DFT results

With r2SCAN, we obtain for KCuFeSe2 in I-4m2 a net magnetic moment of 0.00 μB/atom.
Calculations on Cr$_{5}$Ge$_{3}$B in #193 with r2SCAN yield a net magnetic moment of 0.83 μB/atom.
Calculations on Na$_{2}$CrUS$_{4}$ in #10 with r2SCAN yield a net magnetic moment of 0.75 μB/atom.
Calculations on PdCrPaO$_{6}$ in #163 with r2SCAN yield a net magnetic moment of 0.00 μB/atom.
With r2SCAN, we obtain for ordered Hf$_{0.5}$Zr$_{0.5}$FeIrAl in #115 a net magnetic moment of 0.00 μB/atom.
With r2SCAN+rVV10, we obtain for C$_{8}$H$_{4}$Cu$_{3}$IN$_{8}$ in #12 a net magnetic moment of 0.00 μB/atom.
Calculations on Y$_{3}$MnRh$_{8}$ in #160 with r2SCAN yield a net magnetic moment of 0.00 μB/atom.
Calculations on Ni$_{3}$(PO$_{4}$)(P$_{2}$O$_{7}$) in #14 with r2SCAN+U yield a net magnetic moment of 0.00 μB/atom.